First-principles data

formula & functional & remark & result \\
\hline
film of Co2MnGe(111) (Fm-3m) on Sb2TeSe2(0001) (R3m) & r2SCAN+rVV10 & this method failed a lab check: work of separation & work of separation 2.43 J m-2 \\
In(101) (I4/mmm) on an OsP2(010) (Pnnm) substrate & r2SCAN+rVV10 with HSE06 band edges & this method failed a lab check: a barrier's change between two metals on one substrate & electron Schottky barrier 0.0575 eV; hole Schottky barrier 1.32 eV \\
Fm-3m Ca(100) on I-42d CuPN2(110), fit 2 & r2SCAN+rVV10 with HSE06 band edges & this method failed a lab check: a barrier's change between two metals on one substrate & electron Schottky barrier 2.12 eV; hole Schottky barrier 1.17 eV \\
film of Na(100) (Im-3m) on Cu2ZnGeTe4(001) (I-4) & r2SCAN+rVV10 & - & shortest interfacial contact distance 2.80 Å; interfacial dipole shift -2.31 eV \\
film of La2Pd2O5(100) (P4_2/m) on MoSe2(0001) (P6_3/mmc) & r2SCAN+rVV10 & - & work of separation 0.450 J m-2; shortest interfacial contact distance 2.89 Å; interfacial dipole shift -0.346 eV \\
film of ZnTiO3(10-14) (R-3) on InGaAs2(100) (P-4m2) [zincblende (110)] & r2SCAN+rVV10 & - & work of separation 0.468 J m-2; shortest interfacial contact distance 1.88 Å; interfacial dipole shift 0.214 eV \\
film of TaVO5(100) (Pnma) on TiO2(101) (P4_2/mnm) & r2SCAN+rVV10 & - & work of separation 0.579 J m-2; shortest interfacial contact distance 1.81 Å; interfacial dipole shift 0.608 eV \\
BaTe(100) (Fm-3m)/LiAlSi(110) (F-43m) heterojunction & r2SCAN+rVV10 with HSE06 band edges & - & valence band offset of BaTe with respect to LiAlSi -1.35 eV; conduction band offset of BaTe with respect to LiAlSi 0.228 eV \\
film of CuAl2(211) (I4/mcm) on LaP(100) (Fm-3m) & r2SCAN+rVV10 & - & shortest interfacial contact distance 2.34 Å; interfacial dipole shift 0.707 eV \\
SiO2(10-10) (P3_221)/NdBO3(100) (Pnma) heterojunction & r2SCAN+rVV10 with HSE06 band edges & 4f levels left out & valence band offset of SiO2 with respect to NdBO3 -0.582 eV; conduction band offset of SiO2 with respect to NdBO3 0.860 eV \\
film of Au(111) (Fm-3m) on CaWO4(112) (I4_1/a) & r2SCAN+rVV10 & this method failed a lab check: work of separation & work of separation 0.491 J m-2 \\
P63mc CdBr2(0001) [4H polytype] on Fd-3m Ge(111) & r2SCAN+rVV10 & - & work of separation 0.369 J m-2; shortest interfacial contact distance 3.66 Å; interfacial dipole shift -0.147 eV \\